Compound	Symmetry	System	Method	Result
InGa3Se3S	-	2D sheet	r²SCAN	length of lattice vector a 3.785 Å; unit-cell parameter b 6.568 Å; vertical distance between the top and bottom atoms 5.070 Å
FeIr4Al3	P4/mmm	-	r²SCAN	length of lattice vector a 4.246 Å; c lattice constant 5.977 Å
CdZn6Te7	R3m	-	PBEsol	length of lattice vector a 4.327 Å; c lattice constant 74.47 Å
ZrSnSe4	I-4	Sb on the Sn site, 1 out of 5	r²SCAN	length of lattice vector a 6.019 Å; c lattice constant 10.97 Å; ⟨dNN⟩ (dopant site, 4-fold coordination) 2.612 Å; per-atom volume change ΔV/V0 0.513 %
SrGaN	P4/nmm	-	r²SCAN	length of lattice vector a 3.809 Å; c lattice constant 7.756 Å; crystal density 5.057 g/cm^3; average nearest-neighbor distance 2.105 Å; shortest nearest-neighbor distance 1.846 Å
Ga2TeS	-	Sn on the Ga site (next to 1 Ga and 3 Te) in a sheet, 1 out of 18	r²SCAN	length of lattice vector a 3.880 Å; vertical distance between the top and bottom atoms 4.897 Å; ⟨dNN⟩ (dopant site, 4-fold coordination) 2.786 Å; relative change in area per atom 1.341 %
rhombohedral LAO	R-3c	Be on the Al site, 1 out of 8	r²SCAN	length of lattice vector a 5.357 Å; c lattice constant 13.06 Å; ⟨dNN⟩ (dopant site, 6-fold coordination) 1.896 Å; per-atom volume change ΔV/V0 -0.769 %
TiPt2Zn2	C2/m	-	r²SCAN	length of lattice vector a 8.415 Å; unit-cell parameter b 3.886 Å; c lattice constant 6.115 Å; crystal density 12.90 g/cm^3; average nearest-neighbor distance 2.615 Å; angle between the a and c axes of the conventional cell 132.9 deg
ZrTeSe4	C2/m	-	HSE06+D3	length of lattice vector a 14.19 Å; unit-cell parameter b 3.838 Å; c lattice constant 6.781 Å; crystal density 5.460 g/cm^3; average nearest-neighbor distance 2.707 Å; angle between the a and c axes of the conventional cell 118.2 deg
BeZn4S5	R3m	-	r²SCAN	length of lattice vector a 3.740 Å; c lattice constant 45.94 Å
Si2GeSn	P-4m2	-	PBEsol	length of lattice vector a 4.073 Å; c lattice constant 5.792 Å
hafnium pyrovanadate	Pa-3	As on the O site (next to 2 V), 1 out of 28	r²SCAN	length of lattice vector a 8.866 Å; ⟨dNN⟩ (dopant site, 2-fold coordination) 2.288 Å; per-atom volume change ΔV/V0 -0.258 %